With GGA-PBEsol, we obtain for V substituting for Mn in MnFe2Al (Fm-3m) (1 in 8) (remark: not the ground state) a density of states within about 0.4 eV of the Fermi level of 0.804 states/eV per atom, a spin polarisation near the Fermi level of 67.52 %, a net spin moment of the cell of 14.14 μB and a largest spin moment on one atom of 2.179 μB.
Calculations on ordered In0.5Al0.5Se(010) surface (P-1, #2) (20.2 Å thick film) with HSE yield a computed smallest direct gap of 1.757 eV.